At the optB86b-vdW on r2SCAN geometries level, Mn diffusion by exchange with a vacancy in Os-Al compound OsAl (space group Pm3̄m) (Al-site species + V_Al pair, chemical-potential range cut off by elemental precipitation or spontaneous vacancies, stability against other compounds not imposed) (remark: the same calculation in r2SCAN missed its lab check; diffusion in real samples may be far faster) shows an activation energy of diffusion with equilibrium vacancies (Os-rich) of 6.86 eV and an activation energy of diffusion with equilibrium vacancies (Al-rich) of 7.60 eV. At the optB86b-vdW on r2SCAN geometries level, Ir migration by the vacancy mechanism in NbC (space group Fm-3m) (on C's site, paired with a vacancy of C, rich limits set by the pure elements or spontaneous vacancies, ignoring other compounds) (remark: the same calculation in r2SCAN missed its lab check; diffusion in real samples may be far faster) shows an activation energy of diffusion with equilibrium vacancies (Nb-rich) of 2.69 eV and an activation energy of diffusion with equilibrium vacancies (C-rich) of 2.81 eV. According to DFT-r2SCAN, Bi diffusion by exchange with a vacancy in Ti₂CN (space group I4₁/amd) (ordered alloy, substitutional on the Ti site, paired with a Ti vacancy) (remark: this method missed its lab check; diffusion in real samples may be far faster) has an activation energy of diffusion with equilibrium vacancies (against bulk Ti) of 9.47 eV. According to RPBE on r2SCAN geometries, Li diffusion by exchange with a vacancy in Sc-Al compound ScAl (space group Pm3̄m) (Sc-site species + V_Sc pair, chemical-potential range cut off by elemental precipitation or spontaneous vacancies, stability against other compounds not imposed) (remark: the same calculation in r2SCAN missed its lab check; the whole cell distorts, so it may depend on the cell's size; an upper bound; diffusion in real samples may be far faster) has an activation energy of diffusion with equilibrium vacancies (Sc-rich) of 2.53 eV and an activation energy of diffusion with equilibrium vacancies (Al-rich) of 1.67 eV. According to optB86b-vdW on r2SCAN geometries, Ni diffusion by exchange with a vacancy in zirconium silicide (ZrSi₂) (space group Cmcm) (substitutional on the Si site, bound to V_Si, lattice parameters c < a < b, chemical-potential bounds set by elemental phases or spontaneous vacancies, no competing compounds) (remark: the same calculation in r2SCAN missed its lab check; diffusion in real samples may be far faster) has an activation energy of diffusion with equilibrium vacancies (Zr-rich) of 1.32 eV and an activation energy of diffusion with equilibrium vacancies (Si-rich) of 2.33 eV. According to optB86b-vdW on r2SCAN geometries, In diffusion by exchange with a vacancy in titanium silicide (TiSi₂) (space group Cmcm) (on the Si site, paired with a V_Si, axes a < c < b, rich limits from the pure elements or spontaneous vacancy formation, competing phases ignored) (remark: the same calculation in r2SCAN missed its lab check; diffusion in real samples may be far faster) has an activation energy of diffusion with equilibrium vacancies (Ti-rich) of 0.53 eV and an activation energy of diffusion with equilibrium vacancies (Si-rich) of 1.38 eV. At the PBEsol on r2SCAN geometries level, Rh diffusion by exchange with a vacancy in molybdenum nitride (MoN) (space group Pnma) (on the Mo site, paired with a V_Mo, axes b < c < a, rich limits from the pure elements or spontaneous vacancy formation, competing phases ignored) (remark: the same calculation in r2SCAN missed its lab check; the perfect host can distort, which makes this less sure; diffusion in real samples may be far faster) shows an activation energy of diffusion with equilibrium vacancies (Mo-rich) of 3.80 eV and an activation energy of diffusion with equilibrium vacancies (N-rich) of 2.72 eV. At the DFT-r2SCAN level, Y diffusion by exchange with a vacancy in tantalum nitride (Ta₂N) (space group P3̄1m) (Ta-site species + V_Ta pair, chemical-potential range cut off by elemental precipitation or spontaneous vacancies, stability against other compounds not imposed) (remark: this method missed its lab check; diffusion in real samples may be far faster) shows an activation energy of diffusion with equilibrium vacancies (Ta-rich) of 6.15 eV and an activation energy of diffusion with equilibrium vacancies (N-rich) of 4.61 eV. According to DFT-r2SCAN, Bi diffusion by exchange with a vacancy in niobium silicide (NbSi₂) (space group P6₂22) (Si-site species + V_Si pair, chemical-potential range cut off by elemental precipitation or spontaneous vacancies, stability against other compounds not imposed) (remark: this method missed its lab check; diffusion in real samples may be far faster) has an activation energy of diffusion with equilibrium vacancies (Nb-rich) of 2.01 eV and an activation energy of diffusion with equilibrium vacancies (Si-rich) of 2.81 eV. At the PBEsol on r2SCAN geometries level, K diffusion by exchange with a vacancy in niobium nitride (NbN) (space group P6̄m2) (Nb-site species + V_Nb pair, chemical-potential range cut off by elemental precipitation or spontaneous vacancies, stability against other compounds not imposed) (remark: the same calculation in r2SCAN missed its lab check; a structure wasn't relaxed in its final electronic state; diffusion in real samples may be far faster) shows an activation energy of diffusion with equilibrium vacancies (Nb-rich) of 6.05 eV and an activation energy of diffusion with equilibrium vacancies (N-rich) of 3.39 eV. At the RPBE on r2SCAN geometries level, Mn diffusion by exchange with a vacancy in tantalum nitride (TaN) (space group P6̄m2) (N-site species + V_N pair, chemical-potential range cut off by elemental precipitation or spontaneous vacancies, stability against other compounds not imposed) (remark: the same calculation in r2SCAN missed its lab check; diffusion in real samples may be far faster) shows an activation energy of diffusion with equilibrium vacancies (Ta-rich) of 5.09 eV and an activation energy of diffusion with equilibrium vacancies (N-rich) of 6.97 eV. According to PBEsol on r2SCAN geometries, Ag diffusion by exchange with a vacancy in Mo-Al compound Mo₃Al (space group Pm3̄n) (Mo-site species + V_Mo pair, chemical-potential range cut off by elemental precipitation or spontaneous vacancies, stability against other compounds not imposed) (remark: the same calculation in r2SCAN missed its lab check; an upper bound; diffusion in real samples may be far faster) has an activation energy of diffusion with equilibrium vacancies (Mo-rich) of 5.68 eV and an activation energy of diffusion with equilibrium vacancies (Al-rich) of 5.37 eV. According to optB86b-vdW on r2SCAN geometries, In diffusion by exchange with a vacancy in zirconium nitride (ZrN) (space group Fm3̄m) (N-site species + V_N pair, chemical-potential range cut off by elemental precipitation or spontaneous vacancies, stability against other compounds not imposed) (remark: the same calculation in r2SCAN missed its lab check; diffusion in real samples may be far faster) has an activation energy of diffusion with equilibrium vacancies (Zr-rich) of 3.00 eV and an activation energy of diffusion with equilibrium vacancies (N-rich) of 5.82 eV. At the optB86b-vdW on r2SCAN geometries level, Mo diffusion by exchange with a vacancy in Pt-Al compound PtAl₂ (space group Fm3̄m) (Al-site species + V_Al pair, chemical-potential range cut off by elemental precipitation or spontaneous vacancies, stability against other compounds not imposed) (remark: the same calculation in r2SCAN missed its lab check; diffusion in real samples may be far faster) shows an activation energy of diffusion with equilibrium vacancies (Pt-rich) of 2.38 eV and an activation energy of diffusion with equilibrium vacancies (Al-rich) of 3.70 eV. At the optB86b-vdW on r2SCAN geometries level, Hf diffusion by exchange with a vacancy in iridium oxide (IrO₂) (space group P4₂/mnm) (Ir-site species + V_Ir pair, chemical-potential range cut off by elemental precipitation or spontaneous vacancies, stability against other compounds not imposed) (remark: the same calculation in r2SCAN missed its lab check; a structure wasn't relaxed in its final electronic state; diffusion in real samples may be far faster) shows an activation energy of diffusion with equilibrium vacancies (Ir-rich) of 7.58 eV and an activation energy of diffusion with equilibrium vacancies (O-rich) of 4.74 eV. At the RPBE on r2SCAN geometries level, Y diffusion by exchange with a vacancy in Nb (space group Im3̄m) (on the Nb sublattice, in a pair with one Nb vacancy) (remark: the same calculation in r2SCAN missed its lab check on differences between solutes) shows an activation energy of diffusion with equilibrium vacancies of 2.57 eV and an activation energy of diffusion at a fixed vacancy concentration of -0.04 eV. According to PBEsol on r2SCAN geometries, Zr migration by the vacancy mechanism in WC (space group P-6m2) (on W's site, paired with a vacancy of W, rich limits set by the pure elements or spontaneous vacancies, ignoring other compounds) (remark: the same calculation in r2SCAN missed its lab check; may not be converged with the cell's size; diffusion in real samples may be far faster) has an activation energy of diffusion with equilibrium vacancies (W-rich) of 10.10 eV and an activation energy of diffusion with equilibrium vacancies (C-rich) of 9.60 eV. At the DFT-r2SCAN level, Pd migration by the vacancy mechanism in IrSi (space group Pnma) (on Si's site, paired with a vacancy of Si, axes b < a < c, rich limits set by the pure elements or spontaneous vacancies, ignoring other compounds) (remark: this method missed its lab check; an upper bound; diffusion in real samples may be far faster) shows an activation energy of diffusion with equilibrium vacancies (Ir-rich) of 2.36 eV and an activation energy of diffusion with equilibrium vacancies (Si-rich) of 3.83 eV. According to DFT-r2SCAN, Pd diffusion by exchange with a vacancy in hafnium carbide (HfC) (space group Fm3̄m) (Hf-site species + V_Hf pair, chemical-potential range cut off by elemental precipitation or spontaneous vacancies, stability against other compounds not imposed) (remark: this method missed its lab check; a lower path may be missing; diffusion in real samples may be far faster) has an activation energy of diffusion with equilibrium vacancies (Hf-rich) of 11.95 eV and an activation energy of diffusion with equilibrium vacancies (C-rich) of 10.51 eV. At the PBEsol on r2SCAN geometries level, Sb diffusion by exchange with a vacancy in tungsten silicide (WSi₂) (space group I4/mmm) (Si-site species + V_Si pair, chemical-potential range cut off by elemental precipitation or spontaneous vacancies, stability against other compounds not imposed) (remark: the same calculation in r2SCAN missed its lab check; may not be converged with the cell's size; diffusion in real samples may be far faster) shows an activation energy of diffusion with equilibrium vacancies (W-rich) of 1.67 eV and an activation energy of diffusion with equilibrium vacancies (Si-rich) of 2.34 eV. According to PBEsol on r2SCAN geometries, Co diffusion by exchange with a vacancy in Au (space group Fm3̄m) (on the Au sublattice, in a pair with one Au vacancy) (remark: the same calculation in r2SCAN missed its lab check on differences between solutes) has an activation energy of diffusion with equilibrium vacancies of 1.55 eV and an activation energy of diffusion at a fixed vacancy concentration of 0.89 eV. At the DFT-r2SCAN level, Zr diffusion by exchange with a vacancy in molybdenum carbide (MoC) (space group P6̄m2) (Mo-site species + V_Mo pair, chemical-potential range cut off by elemental precipitation or spontaneous vacancies, stability against other compounds not imposed) (remark: this method missed its lab check; diffusion in real samples may be far faster) shows an activation energy of diffusion with equilibrium vacancies (Mo-rich) of 8.48 eV and an activation energy of diffusion with equilibrium vacancies (C-rich) of 8.05 eV. At the DFT-r2SCAN level, Na diffusion by exchange with a vacancy in tantalum carbide (Ta₂C) (space group P3̄m1) (Ta-site species + V_Ta pair, chemical-potential range cut off by elemental precipitation or spontaneous vacancies, stability against other compounds not imposed) (remark: this method missed its lab check; diffusion in real samples may be far faster) shows an activation energy of diffusion with equilibrium vacancies (Ta-rich) of 8.24 eV and an activation energy of diffusion with equilibrium vacancies (C-rich) of 7.14 eV. At the PBEsol on r2SCAN geometries level, Be diffusion by exchange with a vacancy in nickel silicide (NiSi) (space group Pnma) (substitutional on the Si site, paired with a Si vacancy, b < a < c setting, chemical potentials limited by the elemental phases or spontaneous vacancy formation, competing compounds neglected) (remark: the same calculation in r2SCAN missed its lab check; diffusion in real samples may be far faster) shows an activation energy of diffusion with equilibrium vacancies (Ni-rich) of 2.09 eV and an activation energy of diffusion with equilibrium vacancies (Si-rich) of 3.27 eV.